ωB97M-V//ωB97X-D3(BJ) gives the gas-phase dissociation IrCp(CO)(N2) → IrCp(CO) + N2 (remark: not checked against measurements; a ground state's spin is unsure) a bond dissociation energy at 0 K of 1.28 eV.
LC-ωPBE-D3(BJ)/SMD//B3LYP-D4 predicts that the hydrolysis of the Si–C bond of Si(OSiH₃)₂(OH)-CH₃ (a low-k organosilicate cluster model) in aqueous solution (3 additional explicit water molecules, pure water, associative mechanism) (remark: this method missed its lab check) has a reactant-complex free energy at 25 °C, referenced to the free reactants of 16.2 kJ/mol, a relative Gibbs free energy of TS1 (Si-O bond forming and 2 H transfers, 25 °C, separated reactants set to zero) of 110.1 kJ/mol, a Gibbs free energy of the intermediate (adduct) relative to the separated reactants at 25 °C of 110.7 kJ/mol, a ΔG of TS2 vs. separated reactants (Si–C cleavage + H transfer, 25 °C) of 205.6 kJ/mol and a Gibbs energy ΔG of the post-reactive complex relative to the reactants at infinite separation (25 °C) of -64.9 kJ/mol.